compound	case	theory	remark	min. Pt-Pt bond distance [Å]	largest bond length d(Pt–Pt) [Å]	Pt(surface)-Ti(adsorbate) bond distance [Å]
bare (111)-oriented platinum surface	surface Pt atom (bonded to 9 Pt, and to Ti of the adsorbate; 0.1 Å above the adsorbate-free surface's top heavy atom) beside the adsorbed product of the step TiCl4 → TiCl3* + Cl*, coverage 0.94 per nm²	r²SCAN+rVV10	the program warned about the relaxation's electronic state; the product may have lower forms	2.71	2.85	2.37